First-principles data

Within r2SCAN, Al-site Ir in yttrium aluminum garnet (Y3Al5O12) (on the 16a site with 6 O neighbours at a mean 1.92 Å) is found to have a Q_Bader(Ir), q = +3 of 2.34 e, a Q_Bader(Ir), q = +2 of 2.11 e, a Q_Bader(Ir), q = +1 of 1.81 e, a Q_Bader(Ir), q = 0 of 1.41 e, a Q_Bader(Ir), q = -2 of 0.41 e and a Q_Bader(Ir), q = -4 of -0.78 e.
Within r2SCAN+rVV10, In-site Ir in InSb-I is found to have a Q_Bader(Ir), q = +1 of -0.67 e and a Q_Bader(Ir), q = 0 of -0.72 e.